- TiNb15 (Pm-3m, No. 221): r2SCAN+D3(BJ)-ATM density of states within about 0.4 eV of the Fermi level 1.397 states/eV per atom
- La4CuO7 (C2/m, No. 12), P = 5 GPa: WC density of states within about 0.4 eV of the Fermi level 0.062 states/eV per atom